DFT results

- OH-terminated bixbyite Y2O3(111) with a bridging OH density of 3.1 nm⁻²: r²SCAN ΔSCF on r²SCAN+rVV10 geometries (remark: its lab check passed, but had no case like this; its calibration, in a metal, may not carry over) vacuum-referenced Y 3d5/2 XPS binding energy of the interior component at a depth of roughly 4 Å (calibrated to a single measured peak) 159.92 eV
- single Fe adatom on unpassivated Ti-terminated TiN(111): r²SCAN+rVV10 (remark: this method missed its lab check on barriers; functionals disagree on its spin; the slab's magnetism may be an artefact) activation energy for adatom hopping along the easiest direction 0.130 eV
- amorphous indium gallium zinc oxide with an atomic ratio of In:Ga:Zn = 1:3:6, O atom (neighbours Ga at 1.80 Å (which has 4 O), Ga at 1.85 Å (4 O), Zn at 2.06 Å (4 O); 3.22 Å from the defect) at an O vacancy (charge +2; the missing O was bonded to 2 Ga and 1 Zn; nearest metals Ga at 1.8 Å, Zn at 2.0 Å, Ga at 2.7 Å, Zn at 3.0 Å and Zn at 3.5 Å), broadening width 1 eV, energies corrected to reproduce the experimental peak in ZnO: r²SCAN with half a core hole (remark: not checked against measurements; a learned potential made the glass; includes a lasting rearrangement of the glass) maximum cross-section σ_max of the 1st of 2 O K-edge absorption peaks 1.22 Mb, σ_abs at O K-edge peak 2 of 2 0.83 Mb
- gaseous OsOF3, name: trifluorooxoosmium: ωB97M-V//ωB97X-D3(BJ) Os 5d contribution to the orbital from which the electron is removed in vertical ionisation 64 %, Os 6s contribution to the orbital from which the electron is removed in vertical ionisation 18 %, F 2p contribution to the orbital from which the electron is removed in vertical ionisation 9 %, O 2p contribution to the orbital from which the electron is removed in vertical ionisation 8 %, root-mean-square (RMS) radius of the orbital from which the electron is removed in vertical ionization 1.3 Å
- Si2H6* → SiH3SiH2* + H* on Mo(110) precovered with 4.5 N(CH3)2/nm², in-plane cell area 1.12 nm²: harmonic transition-state theory on optB88-vdW//rev-vdW-DF2 (remark: the same calculation in rev-vdW-DF2 missed its lab check on clean surfaces' barriers; the layer rearranges into a higher form than its reference, and a lower one may exist; an adsorbed state may be short-lived; the saddle is mainly another motion than the bond's breaking) log10 k_b (s⁻¹ per site, unit coverages) at 300 °C -8.8
- amorphous SiO2 with 4.1 OH per nm², reaction C5H13O2Si* + H* → C3H8 + C2H6O2Si* at a full inhibitor layer of trimethoxy(propyl)silane (bound by Si(nPr)(OMe)3 + H* → SiC5H13O2* + CH4O; 2.8 per nm²), 1.45 nm² cell: transition-state theory on rev-vdW-DF2//r²SCAN+rVV10 (remark: r2SCAN+rVV10 missed its lab check on layers' densities and losses; a higher saddle may lie on the way; one patch of a glass that a learned potential made; the loss may only thin the layer; the slab has a lower form) log10 of net reaction events per site per second at 150 °C, disregarding competing reactions -16.5, log10 of net reaction events per site per second at 250 °C, disregarding competing reactions -10.9, log10 of net reaction events per site per second at 350 °C, disregarding competing reactions -7.1, log10 of net reaction events per site per second at 450 °C, disregarding competing reactions -4.4
- gaseous Ti(NMe2)4(NHMe2): PBE0-D3(BJ) shortest Ti-N bond length (center to ligand) 1.889 Å, longest Ti-N bond length, centre to ligand 3.794 Å, intrinsic atomic orbital charge on the central Ti 1.33 e, QTAIM charge on the central Ti 2.12 e
- GaN (wurtzite), Lu content 8.33% of cation sites, (0001) thin film, in-plane biaxial strain +1%, one Ga44Lu4N48 quasirandom supercell, homogeneous ferroelectric switching along the path through the planar h-BN-like configuration: r²SCAN+rVV10 (remark: not checked against measurements) energy barrier to polarisation reversal, ΔE_b 465.2 meV per formula unit, energy of the polarization-reversed state with respect to the starting state, for a fixed dopant arrangement 0.1 meV per formula unit, P_sp (half the switching charge along c) 124.6 μC/cm²
- bare (111) face of copper, tetrakis(dimethylamido)hafnium adsorbed on a full inhibitor layer of 1-octanethiol (bound by OctSH → C8H17S* + ½ H2; 6.1 per nm²), A = 1.48 nm² per cell: r²SCAN+rVV10 shortest H···H distance between the molecule and an inhibitor 2.27 Å, precursor Hf height above the top non-hydrogen atom of the undisturbed layer 4.3 Å, sum of the Bader net atomic charges over the adsorbed molecule 0.01 e
- bare W(110), reaction Ru(tmm)(CO)3 → Ru(tmm)(CO)2* + CO* (Ru(tmm)(CO)3 = tricarbonyl(trimethylenemethane)ruthenium) at a full inhibitor layer of butylphosphonic acid (bound by BuPO3H2 → PC4H10O3* + ½ H2; 5.4 per nm²), 1.48 nm² cell, gas at 10 Pa: transition-state theory on optB88-vdW//r²SCAN+rVV10 (remark: not checked against measurements; from a constrained structure, not a true saddle; the inhibitors move aside, over an unknown barrier; with estimated vibrations) log k (base 10, k in s⁻¹) for the surface reaction from the adsorbed state at 250 °C -72.1
- (001) face of silicon (2×1 structure, rest of the surface covered with H), band of the antisymmetric Si-Cl stretch of Cl bonded to Si (one mode per cell) at the reacting site after the step SiCl2(g) → SiCl2* (at the two atoms of one dimer (bare Ge and bare Ge)), in-plane cell area of 2.4 nm²: rev-vdW-DF2 (remark: the product may have lower forms) wave number (harmonic) 543 cm^-1
- supported Cu_3 cluster on bare GaAs(110), most stable flat-lying geometry: r²SCAN+rVV10 shortest intracluster Cu–Cu distance 2.44 Å, shortest adsorbate–Ga(surface) distance 2.40 Å, cluster net charge from Bader analysis 0.33 e, Hirshfeld net spin population N↑ − N↓ of the cluster 0.4 μB, adhesion energy of the cluster to the support, without cluster relaxation energy (positive = attractive) 5.55 eV